Computed values

| Formula | Space group | Functional | Result |
|---|---|---|---|
| SnPtS$_4$ | P$\bar{3}$m1 | r2SCAN+D3(BJ) | formation energy -0.53 eV/atom |
| Ca$_4$N$_2$HBr | R$\bar{3}$m | r2SCAN+SOC | electron effective mass 0.82 m_e |